cobalt distannide (I4/mcm, #140) by r2SCAN -> average DOS within approximately ±0.2 eV of the Fermi level 0.446 states/eV per atom
NbV₃S₈ (C2/m, #12) by LDA (remark: doubtful: it includes the strain energy of another functional's geometry) -> formation energy -1.0 eV per atom